NbMoRhAl5 (space group Pmm2) by DFT (PBEsol) (remark: without LO-TO splitting) => highest phonon wavenumber at q = 0 (without LO–TO splitting) 389 1/cm
Sc₂N (space group P6₃mc, hexagonal), +1.2% equibiaxial strain in (112̄0) by DFT-LDA => density of states within about 0.2 eV of the Fermi energy 0.898 states/eV per atom, energy relative to the unstrained structure 3.331 meV per atom, direction-averaged in-plane stress σip (positive for tension) 2.761 GPa